First-principles data

## Mo2N (I41/amd), Al on Mo's site
r²SCAN results
Bader charge of Al: 1.87 e
magnetic moment of Al: 0.0 μB
relaxation volume: -0.8 Å³
shortest Al-N distance: 1.96 Å